First-principles data

Si substituting for Bi in LaBiAl2O6 in Imm2 (1 in 4) was studied in DFT-HSE06 (remark: doubtful: the result may have an error that comes from the set-up or the analysis), where its maximum spin magnetic moment on a single atom equals 0.190 μB.
Within EV93, an O substitutional on F (O_{F}) (site 2 of 3) in Y2FrF7 in Cmmm, orthorhombic (1 out of 21) (remark: doubtful: differences from other cells or methods may come from unequal k-meshes, smearings or other settings) is found to have a maximum spin magnetic moment on a single atom of 0.727 μB.
Within MS0, CrAsSe in Pca21, orthorhombic is found to have a maximum spin magnetic moment on a single atom of 2.977 μB.
the (1 0 0) AlVO3 surface in P21/m, monoclinic (film 14.7 angstroms in thickness) was studied in DFT-PBEsol (remark: not the ground state), where its maximum spin magnetic moment on a single atom equals 1.606 μB.
Within DFT (LDA), MnSrCs2Br6 in P-3m1, trigonal is found to have a maximum spin magnetic moment on a single atom of 4.480 μB.
Cs2VF4 in I4/mmm was studied in PBEsol+U (remark: not the ground state), where its maximum spin magnetic moment on a single atom equals 2.734 μB.
A Cl substitutional on O (Cl_{O}) (site 2 of 3) in WLa2O6 in P21/c, monoclinic (4.17% Cl substitution) was studied in AM05 (remark: doubtful: differences from other cells or methods may come from unequal k-meshes, smearings or other settings), where its maximum spin magnetic moment on a single atom equals 0.507 μB.
VY2O5 in C2/c, monoclinic was studied in mTASK, where its maximum spin magnetic moment on a single atom equals 1.031 μB.